First-principles data

HSE12s predicts that YZrSb in I4/mmm has a computed electronic band gap of 0.00 eV.
HISS gives Cu3CrTe4 in P-43m a computed electronic band gap of 0.00 eV.
DFT-r2SCAN gives CuNi2 in P-3m1 a computed electronic band gap of 0.00 eV.
DD-r2SCANH+SOC gives Ag3SiF7 in Cm a computed electronic band gap of 4.92 eV.